HSE06 on r2SCAN+rVV10 geometries predicts that layered hexagonal Al₀.₇₅Sc₀.₂₅N doped with 8.33 cat% La, held flat (lattice-matched in plane to wurtzite (0001), biaxially strained by -2%, one SQS supercell (Al₃₂Sc₁₂La₄N₄₈)) (remark: this method missed its lab check) has a calculated Eg (counting any defect levels) of 2.72 eV.

rev-vdW-DF2 predicts that SiH3N(CH3)2 adsorbed on Si/Ti-terminated C54-TiSi2(131) (axes a < b < c) (remark: some starts fell apart, so it may be short-lived) has a shortest N-Ti distance (adsorbate N, surface Ti) of 2.14 Å, a shortest Si-Ti distance (adsorbate Si, surface Ti) of 2.65 Å, a shortest H-Ti distance (adsorbate H, surface Ti) of 1.82 Å, an intra-adsorbate C–N bond length of 1.48 Å, an intra-adsorbate N–Si bond length of 1.91 Å and a longest intra-adsorbate Si-H bond length of 1.75 Å.

HISS + transition-state theory with a kT/h prefactor predicts that a Si dangling bond (backed by one Ge, one O and one Si) near the interface of HfO₂/SiO₂ on Si₀.₇₅Ge₀.₂₅(001) strained to Si (0.6 Å into the Si0.75Ge0.25 from interface 1, the upper (001) face of Si0.75Ge0.25 against SiO2, total charge 0, reaction: Si• + H2S → Si-SH + H) (remark: one path at one site in one model; the released atom ends up bonded, not free; an end point may not be fully relaxed; more than one step, with one saddle converged; the path dips below its end; not checked against measurements) has a decadic logarithm of the ZPVE-corrected rate constant of the reverse reaction in s⁻¹ at 125 °C of 7.8 and a decadic logarithm of the ZPVE-corrected rate constant of the reverse reaction in s⁻¹ at 400 °C of 10.1.

r2SCAN meta-GGA predicts that an O atom (bonded to 4 In; 3.10 Å from the defect) at interstitial H (charge -1; as a hydroxyl; nearest metals Zn at 2.3 Å, Zn at 2.5 Å, Zn at 2.7 Å, In at 2.7 Å and In at 2.8 Å) in amorphous In-Ga-Zn oxide (In:Ga:Zn = 4:2:3) (remark: such values missed their lab check; a learned potential made the glass; it may ionize in a larger cell; metals trap two of the electrons, and in HSE06 such forms are almost never as stable as charge +1) has an electric quadrupole coupling constant C_Q of the O-17 nucleus of -2.21 MHz and a ηQ of 0.18.